First-principles data

1. LiLuPb [P63mc]: r2SCAN formation energy from the elements -0.6 eV per atom
2. LiLaO(OH)$_2$ [Fmmm, no. 69]: HSE06 formation energy from the elements -2.1 eV per atom
3. SrPt [P6$_3$/mmc, no. 194]: r2SCAN formation energy from the elements -0.9 eV per atom
4. Hf$_3$TiC$_2$Cl$_4$ [P3m1, no. 156]: r2SCAN+rVV10 formation energy from the elements -1.7 eV per atom
5. thallium oxychloride [R$\bar{3}$m, no. 166]: r2SCAN+rVV10 formation energy from the elements -0.9 eV per atom
6. KGe$_2$I$_5$ [I4/mcm, no. 140]: r2SCAN+rVV10 formation energy from the elements -0.6 eV per atom
7. Nb$_5$Sb$_4$ [I4/m, no. 87]: vdW-DF3-opt2 formation energy from the elements -0.3 eV per atom
8. V6Si5 [Ibam]: r2SCAN formation energy from the elements -0.6 eV per atom; vs lab value: formation enthalpy -542 kJ/mol, or -0.511 eV/atom (298 K, Knudsen effusion mass spectrometry)